DFT results

the Nb-Cr-Mn compound Nb3CrMn2 (space group No. 123) was studied in DFT-r2SCAN, where its unscreened intraband plasma energy equals 5.33 eV, its minimum unscreened plasma energy over polarizations equals 5.00 eV, its ħω of the lowest plasmon equals 11.07 eV, its percentage of solar radiation absorbed by an opaque slab equals 40 %, its visible light transmittance of a 10 nm film equals 11 % and its energy width ΔE of the hyperbolic window equals 0.00 eV.
Within DFT-HSE06, V3O5 (vanadium oxide) (space group No. 2) is found to have a theoretical band-gap energy of 1.8 eV. In the lab, V3O5 (P2/c) shows an optical gap of 0.62 eV (298 K).
Pb2ThCl8 (lead thorium chloride) (space group No. 8) was studied in r2SCAN+rVV10, where its hole effective mass along the b axis equals 0.59 m0, its hole mass 12° off [101] equals 2.1 m0 and its hole mass 9° off [10−1] equals 8.8 m0.
Within DFT-r2SCAN, ZnF3 (space group R-3c) (remark: metallic, and in good metals electrons carry most of the heat) is found to have a K/μ of 1.27, a longitudinal elastic wave velocity (vl) of 3.97 km s⁻¹, a shear sound velocity of 2.46 km s⁻¹, a Debye sound velocity vD of 2.71 km s⁻¹, a Debye characteristic temperature of 354 K and a κL,min of 0.95 W/(m·K).
MnNi6Ge (manganese nickel germanide) (space group No. 123) was studied in DFT-r2SCAN, where its ħω_p equals 4.56 eV, its RMS Fermi velocity equals 4.04 ×10⁵ m/s, its figure of merit ρ0λ equals 11.1 ×10⁻¹⁶ Ω m², its minimum plasma frequency equals 4.53 eV, its highest plasma frequency ωp in any direction equals 4.58 eV and its product of bulk resistivity and mean free path (ρ0λ) along the optimal axis equals 11.1 ×10⁻¹⁶ Ω m².
Within DFT-r2SCAN, the Y-Fe-Co compound Y3Fe8Co (space group No. 166) is found to have a modulus of rigidity (G) of 55.9 GPa, a Young's modulus E of 144 GPa, a Poisson's ratio ν of 0.29, a ρ_calc of 6.84 g cm⁻³, a bulk modulus B of 114 GPa and a universal anisotropic index of 0.10.
the Mg-Nb-Rh-Bi compound MgNb2Rh3Bi3 (space group No. 9) was studied in r2SCAN + spin-orbit coupling, where its spin splitting ΔEVB equals 15 meV, its spin-splitting parameter α of the valence band equals 0.16 eV Å, its conduction-band spin splitting equals 0.00 meV and its linear spin-splitting coefficient of the conduction band equals 0.11 eV Å.
the Nb-Ga-Al compound NbGaAl (space group No. 63) was studied in DFT-r2SCAN, where its unscreened intraband plasma energy equals 4.27 eV, its minimum unscreened plasma energy over polarizations equals 3.26 eV, its ħω of the lowest plasmon equals 17.71 eV, its percentage of solar radiation absorbed by an opaque slab equals 49 %, its visible light transmittance of a 10 nm film equals 27 % and its energy width ΔE of the hyperbolic window equals 0.00 eV.
CuAlTe2 (copper aluminum telluride) (space group No. 122) was studied in r2SCAN+rVV10, where its average Bader volume per Cu atom equals 16.9 Å^3, its average Bader volume per Al atom equals 8.6 Å^3 and its average Bader volume per Te atom equals 41.3 Å^3.
Within DFT-r2SCAN, Ta3Ir4Al (space group P4/mmm) is found to have a stiffness matrix element C11 of 462 GPa, a stiffness matrix element C12 of 186 GPa, a stiffness matrix element C13 of 202 GPa, a stiffness matrix element C33 of 471 GPa, a stiffness matrix element C44 of 152 GPa and a stiffness matrix element C66 of 86.0 GPa.
Within DFT-r2SCAN, Sc5Cu2Sb (scandium copper antimonide) (space group No. 140) is found to have a maximum ρλ over the transport axes of 29.3 ×10⁻¹⁶ Ω m².
Within r2SCAN+U+rVV10, RbCu2HfCl8 (rubidium copper hafnium chloride) (space group No. 2) is found to have an average Bader volume per Rb atom of 28.3 Å^3, an average Bader volume per Cu atom of 13.5 Å^3, an average Bader volume per Hf atom of 11.4 Å^3 and an average Bader volume per Cl atom of 29.8 Å^3.